First-principles data

## Pca2₁ HfO2 with 6.25% Sn on the cation sites, Hf30Sn2O64 SQS (one configuration), (111) film strained biaxially by 0%, collective polarization reversal with role reversal of polar and spacer layers
r2SCAN+rVV10 results
average volume per cation in the transition-state structure: 34.74 Å^3
calculated band-gap energy (at the transition state): 4.94 eV

## Ca/Ti co-doped rocksalt Al0.67Sc0.33N with 4.17% Ca and 4.17% Ti on the cation sites, fully relaxed Al28Sc16Ti2Ca2N48 supercell, one special quasi-random structure
r2SCAN+rVV10 results
V/N_cation: 19.31 Å^3

## Ho-substituted polar orthorhombic Hf0.5Zr0.5O2 with Ho on 12.5% of cation sites and 3.12% of the O sites vacant to compensate it, unstressed, one Hf14Zr14Ho4O62 SQS, uniform polarization inversion, SA-type oxygen displacement across the cation planes, Pbcm structure on the path
r2SCAN+rVV10 results
remark: 4f levels left out
average volume per cation in the transition-state structure: 33.69 Å^3
calculated band-gap energy (at the transition state): 3.71 eV

## wurtzite AlN with Mg on 4.17% of the cation sites and Ge on 4.17% of the cation sites, stress-free, one quasi-random Al44Mg2Ge2N48 cell, uniform polarization reversal through the layered hexagonal structure
r2SCAN+rVV10 results
average volume per cation in the transition-state structure: 19.77 Å^3
saddle-point c/a ratio: 1.300
calculated band-gap energy (at the transition state): 3.28 eV